crystal & symmetry & theory & calculated band gap [eV] \\
\hline
SD-Li₂PO₂N & - & hybrid DFT (HSE06) & 7.57 \\
KBa4(BO3)3 & Ama2 & hybrid DFT (HSE06) & 5.47 \\
cubic HgFr₂Se & Fm3̄m & hybrid DFT (HSE06) & 2.26 \\
CaY3Mg6 & P21/m & DFT (r2SCAN) & 0.00 \\
tetragonal Ga₂MgGeN₄ & I4̄2m & GW (G₀W₀@r²SCAN) & 3.79 \\
monoclinic HfMnSr₂O₆ & C2/m & hybrid DFT (HSE06) & 3.48 \\
trigonal IrRhMgO₆ & P3̄1c & hybrid DFT (HSE06) & 0.00 \\
monoclinic RuMg₂Na₃O₆ & C2/m & hybrid DFT (HSE06) & 2.90 \\
monoclinic In₅NaI₆ & C2/m & r²SCAN+rVV10 & 1.58 \\
FeNi6Pd & P4/mmm & hybrid DFT (HSE06) & 0.00 \\
orthorhombic La₄SbAs₃ & Pmmm & hybrid DFT (HSE06) & 0.00 \\
tetragonal Ce₃PN₅ & I4/mcm & DFT (r2SCAN) & 0.12 \\